Computed values

Calculations on a Si atom (bonded to 3 Cl and Si) of intact adsorbed Si2Cl6 on clean Si(100)-p(2×2) surface with asymmetric dimers (at a coverage of 0.85/nm²) with r2SCAN on r2SCAN+rVV10 geometries (remark: at best metastable, as a reacted form is lower; less sure, as electrons probably drifted into a level that the hole pulls down) yield a Bader charge of Si (with the core hole, counting its charge) of 1.27 e and an adsorbate's gain of Bader electrons with the core hole (which overstates the charge transfer) of 0.49.
Calculations on a Si atom (in C2H8NSi; bonded to 2 H and N, and to O of the surface) of the adsorbed product of the step O-SiH(NMe2)2* → O-SiH2(NMe2)* + MeN=CH2 (earlier: SiH(NMe2)3 binds at O-H and loses NMe2 as HNMe2) on amorphous SiO2 with 4.1 OH per nm² (coverage 0.69 per nm²) with r2SCAN on r2SCAN+rVV10 geometries (remark: one small patch, and a learned potential made the glass; the surface is metastable, as it has a lower form; the product may have lower forms) yield a Bader charge of Si (ground state) of 2.89 e, a Bader charge of Si (with the core hole, counting its charge) of 2.52 e and an adsorbate's gain of Bader electrons with the core hole (which overstates the charge transfer) of 0.23.
With r2SCAN on r2SCAN+rVV10 geometries, we obtain for a surface Si atom (bonded to 3 N, and to S of the adsorbate; 0.3 Å below the adsorbate-free surface's top heavy atom) beside intact adsorbed EtSH on bare β-Si3N4(0001) (coverage 0.67 per nm²) (remark: the surface is metastable, as it has a lower form; at best metastable, as a reacted form is lower) a Bader charge of Si (ground state) of 2.96 e and a Bader charge of Si (with the core hole, counting its charge) of 2.63 e.